compound & space group & system & functional & remark & directional harmonic mean hole mass ⟨1/m$_{h}$*⟩⁻¹ [m_0] \\
\hline
CsAuSeS & P2/m & 4 + 4 superlattice & MS1 & doubtful & 1.483 \\
indium(II) sulfide & Pnnm & - & vdW-DF3-opt1 & doubtful: it relaxed to a cell whose proportions differ from the given one's by over 8% & 0.334 \\
Ce1 N4 Sr2 Zr1 & P2/c & 2 + 2 superlattice & PBEsol & - & 0.646 \\
S1 Se1 Sn1 & I2$_{1}$2$_{1}$2$_{1}$ & 1 + 1 superlattice & r2SCAN & - & 0.600 \\